Computed values

With DFT-r2SCAN, we obtain for one extra H2O molecule (intact or dissociated into two OH groups) in amorphous In-Ga-Zn-O (In:Ga:Zn = 1:3:6) (charge 0, as two hydroxyls, with O bonded to Ga at 1.94 Å, Zn at 1.97 Å, Zn at 2.25 Å, and O bonded to Zn at 1.95 Å, Zn at 1.97 Å) (remark: a learned potential made the glass) a largest harmonic vibrational wavenumber with only the defect atoms free to move of 3721 cm-1 and an average net Bader charge on that O of -1.29 e. With B3LYP-D4/C-PCM, we obtain for the first transition state in the aqueous cleavage of the Si-N bond of SiF3-N(SiH3)2 (a cluster model of silicon nitride) by HF with acetic acid (3 further explicit waters, etchant at 1 mol/L, its parts already together, associative path; at this point: Si-F forms and H transfer) a distance between the central Si and the leaving N of 1.685 Å, a magnitude of the imaginary wavenumber of 178 cm-1, a Si···F distance for the bond being formed of 2.416 Å and an angle between the forming bond and the leaving-group bond of 82 deg. With PBEsol on rescaled r2SCAN geometries, we obtain for the N-O pair (interstitial N and interstitial O) in Al [Fm-3m, #225] (108-atom host supercell) (remark: not checked against measurements; takes r2SCAN's k-mesh correction, which is too large for this functional; the interaction reaches far, so further shells and periodic images may matter; only an order of magnitude, with no vibrational entropy) a log₁₀ K_eq for the pairing reaction X + Y ⇌ XY at 100 °C (dilute limit, concentrations normalized per host atom) of 5.1 and a log₁₀ K_eq for the pairing reaction X + Y ⇌ XY at 400 °C (dilute limit, concentrations normalized per host atom) of 3.2. With DFT-r2SCAN, we obtain for O trapped at a vacancy in W [Im-3m, #229] (O adjacent to 5 W) (remark: rough, from a coarse k-mesh) a defect relaxation volume of -3.4 Å^3. Calculations on the nearest metal to an H on metal at an O vacancy holding one H (charge -1; with two electrons trapped on metals) in amorphous In-Ga-Zn oxide (In:Ga:Zn = 2:1:2) with LAK ΔSCF on r2SCAN geometries (remark: not checked against measurements; a learned potential made the glass; most sites may ionize in a larger cell; some sites aren't minima in HSE06; some sites include a lasting rearrangement of the glass; most sites are probably less stable than at charge +1) yield a 1-sigma scatter of the In 3d core-electron binding energy shift (ΔCEBE) across 5 sites where the atom concerned is indium of 0.19 eV. Calculations on Ti(NMe2)4 adsorbed on fluorinated monoclinic ZrO2(-111), with 18.0 F per nm² (coverage 0.75 per nm², intact) with r2SCAN+rVV10 (remark: the surface is metastable, as it has a lower form; a bond of the surface opens) yield a shortest N(adsorbate)-Zr(surface) bond length of 2.29 Å, a largest adsorption-induced change in Ti-N bond length of 0.339 Å, a largest adsorption-induced change in C-N bond length of 0.053 Å and a largest adsorption-induced change in C-H bond length of -0.015 Å. Calculations on the reaction OH* + BuPO3H2 → O2P(OH)Bu* + H2O (BuPO3H2 = butylphosphonic acid) on amorphous Al2O3 with 7.2 OH per nm² (1.11 nm² cell, gas at 10 Pa) with transition-state theory on HSE06-D3(BJ)//r2SCAN+rVV10 (remark: r2SCAN+rVV10 missed its lab check on sticking probabilities; no saddle was found; one patch of a glass that a learned potential made; other bonds change too; the path is probably at a poor site; the slab has a lower form; with estimated vibrations) yield a log10 of the net rate per site in s⁻¹ at 150 °C, for this reaction in the absence of competing ones of -5.7, a log10 of the net rate per site in s⁻¹ at 250 °C, for this reaction in the absence of competing ones of -1.3, a log10 of the net rate per site in s⁻¹ at 350 °C, for this reaction in the absence of competing ones of 1.6 and a log10 of the net rate per site in s⁻¹ at 450 °C, for this reaction in the absence of competing ones of 3.4. Calculations on the aqueous cleavage of the Si-O bond of Si(OH)2F-OSiH3 (a cluster model of SiO2) by acid hydrolysis with H3O⁺ (1 further explicit water, etchant at 1 mol/L, associative path) with ωB97M-V/SMD//B3LYP-D4 (remark: this method missed its lab check; a structure keeps a stray imaginary mode; with so few waters the separated reactants lie too high, so the etchant seems too reactive) yield a ΔG‡ at 25 °C (maximum rise in G from the reactants or any prior minimum) of 81.3 kJ mol⁻¹, a log10(k_Eyring/s⁻¹) per bond at 25 °C with 1 mol/L etchant of -1.4 and a log k_2 (Eyring, per bond, k_2 in M⁻¹ s⁻¹, 25 °C, infinite dilution) of -1.4. With r2SCAN+rVV10, we obtain for atomic F adsorbed on fluorinated MgO(111), with 13.1 bridging F per nm² (coverage of 1.09 × 10¹⁴ cm⁻²) (remark: not checked against measurements; the gap nearly closes, so it's sensitive to the cell and method; a bond of the surface opens) an adsorption energy, defined as E(adsorbate/surface) − E(surface) − E(free adsorbate) of -0.63 eV and an energy of adsorption from half an isolated F2 molecule of 0.23 eV. With rev-vdW-DF2, we obtain for an 8-layer stack of BN in Ab Bc Ca Ab Bc Ca Ab Bc stacking (sites lettered from the bottom, anions in capitals) (remark: not checked against measurements) an E_VBM − E_vac (top side) of -5.054 eV and a conduction band edge with respect to the vacuum level above the slab of -1.608 eV. Calculations on a Zn atom (neighbours O at 1.95, 1.97, 1.98 and 1.99 Å; nearest metal Zn at 2.85 Å) in amorphous mixed oxide of indium, gallium and zinc in the atomic proportions 1:1:4 (non-defective cell, melt-quench realization 1) with r2SCAN ΔSCF (remark: not checked against measurements; a learned potential made the glass) yield an E_B(Zn 2p) − ⟨E_B(Zn 2p, defect-free film)⟩ of -0.20 eV. Calculations on an O atom (bonded to 1 Ga and 2 Zn; 3.32 Å from the defect) at an O vacancy holding one H (charge +1; as H on metal; the missing O was bonded to 2 In and 2 Zn; nearest metals In at 1.9 Å, In at 2.4 Å, Zn at 2.8 Å, Zn at 2.8 Å and Zn at 3.0 Å) in amorphous InGaZnO4 quenched at 270 K/ps with DFT-r2SCAN (remark: not checked against measurements; a learned potential made the glass; without the cell's charged background, about 0.2 eV higher per unit of positive charge; with the core hole its sign may differ) yield an initial-state oxygen 1s core-electron binding energy minus its mean value in the film without defects of -0.43 eV and an O 1s binding energy shift without final-state effects, relative to the same atom in the absence of the defect of 0.12 eV. With r2SCAN+rVV10, we obtain for tetragonal (P42/nmc) ZrO2 with Fe on 12.5% of the cation sites and compensating vacancies on 3.12% of the O sites (stress-free, one quasi-random Zr28Fe4O62 cell) (remark: the tetragonal cell is distorted, and is tetragonal only on average) a density ρ of 5.872 g cm⁻³ and an effective polar phonon frequency of 278 cm-1. Calculations on an ordered monolayer of the phosphonic acid C8H19O3P (R-PO(OH)2 → RPO3H* + ½ H2, R = octyl) on (111) face of bare silver with rev-vdW-DF2 (remark: not checked against measurements; a small difference, which magnifies errors) yield a reaction energy per additional molecule as coverage goes from 3.47 to 3.97 nm⁻² (negative if favourable) of -2.1 eV and a reaction energy per additional molecule as coverage goes from 3.97 to 4.63 nm⁻² (negative if favourable) of -1.1 eV. With r2SCAN-D4/SMD//B3LYP-D4, we obtain for the aqueous reaction HOOCCOOH + Sn(OH)2(CH3)(OSn(OH)2(CH3)) → Sn(OH)3(CH3) + Sn(OH)2(CH3)(OC(O)(C(O)(OH))) (undissociated molecules at 1 mol/L in pure water, no explicit solvent) (remark: checked against only a few measurements) a ΔG of reaction (25 °C) of -23.7 kJ mol⁻¹. Calculations on the recoil ejection of F from the surface of α-quartz SiO2(0001) with 9.7 geminal silanols per nm², then modified (added HF: 0.7 per nm²) (single recoil event of 10.22 eV, F knocked outward at 0° to the surface normal, starting 2.44 Å below the highest atom, 1 F-Si bond to the substrate, 1.44 nm² supercell at 0 K) with r2SCAN molecular dynamics yield a F height change z(57.2 fs) − z(0) of 3.52 Å and a F height change z(70.7 fs) − z(0) of 4.04 Å. Calculations on a Zn atom (neighbours O at 1.92 and 1.92 Å; H at 1.55 Å; nearest metal Zn at 2.90 Å; 1.55 Å from the defect) at an O vacancy holding two H (charge 0; as two H on metals; the missing O was bonded to 1 In and 2 Zn; nearest metals Zn at 2.2 Å, In at 2.2 Å, Zn at 2.4 Å, In at 2.9 Å and Zn at 3.2 Å) in amorphous mixed oxide of indium, gallium and zinc in the atomic proportions 2:1:3 with LAK on r2SCAN geometries (remark: such values missed their lab check; a learned potential made the glass) yield a ⁶⁷Zn quadrupolar coupling constant C_Q of 58.6 MHz and a η_Q of 0.40. Calculations on a full inhibitor layer of methanesulfonic acid (bound by MeSO3H → CH3SO3* + ½ H2) on TiN (100), bare (1.78 nm² surface unit cell, packing density 5.6 molecules/nm²) with r2SCAN+rVV10 (remark: this method missed its lab check on layers' densities and losses) yield a mean ΔE_r per molecule of -2.96 eV and a reaction energy of putting back the most weakly held molecule of -2.88 eV. Calculations on HfBr4 [C2/c, #15] with rev-vdW-DF2 (remark: has imaginary modes) yield a maximum phonon frequency without LO-TO splitting of 250 cm-1, a ZPE of 0.021 eV/atom and a molar vibrational entropy at 298 K (per mole of formula units) of 229.8 J/(mol K). With r2SCAN+rVV10, we obtain for an O atom (in C5H7O2; bonded to C, and to 2 Hf of the surface) of reacted acetylacetone (enol) (split into C5H7O2 (on Hf) and H (on O)) on clean m-HfO2(001) (coverage 0.95 × 10¹⁴ cm⁻²) (remark: the surface is metastable, as it has a lower form; other products may be lower) an oxygen–carbon bond length of 1.29 Å, a smallest r(O–Hf) to a substrate atom of 2.20 Å, a longest O–Hf bond length to the surface of 2.33 Å and a vertical offset Δz from the highest non-H atom of the pre-adsorption surface of 0.5 Å. With r2SCAN+rVV10//rev-vdW-DF2, we obtain for the reaction Al(CH3CH(CH2)CH3)2(acac)* → Al(CH3CH(CH2)CH3)2* + acac* on Al/Sc-terminated Al3Sc(111) (acac: acetylacetonate) (remark: this method puts whole depositions too far uphill) a ΔE_rxn (species adsorbed separately) of -0.18 eV. Calculations on the first transition state in the aqueous oxidation of the Si-H bond of Si(SiH3)2(OH)-H (a cluster model of silicon) by HO2⁻ (3 further explicit waters, etchant at 1 mol/L, multistep oxidation; at this point: Si-O forms) with ωB97M-V/SMD//B3LYP-D4 yield a Wiberg index of the scissile Si–H bond to the leaving group of 0.84, a net atomic charge of the silicon centre from intrinsic atomic orbitals of 0.73 e, a leaving H atom charge (IAO) of -0.22 e and a WBI of the forming Si–O bond of 0.18. With RPBE, we obtain for fcc Ir(111) leads across roughly 5 Å of liquid-quenched TaN (lowest-energy of 3 small cells, bottom to top, close-packed rows parallel, twin-related leads) (remark: the same calculation in r2SCAN missed its lab check; a learned potential made the glass) a lowest unrelaxed work of separation among the cuts of 1.79 J m-2, a W_sep (relaxed) at the weakest rigid cut of 0.52 J m-2, a rigid-cut work of separation, lower Ir/TaN of 5.01 J m-2 and a rigid W_sep at the TaN/upper Ir interface of 5.12 J m-2. With r2SCAN+rVV10, we obtain for P21/c monoclinic Hf0.5Zr0.5O2 with 3.12% Gd and 3.12% Ga cation-site substitution and 1.56% compensating O-site vacancies (zero pressure, one Hf15Zr15GdGaO63 SQS) an average Bader charge of Gd of 2.19 e, an average Bader charge of Hf of 2.72 e, an average Bader charge of Zr of 2.68 e, an average Bader charge of Ga of 1.99 e and an average Bader charge of O of -1.35 e.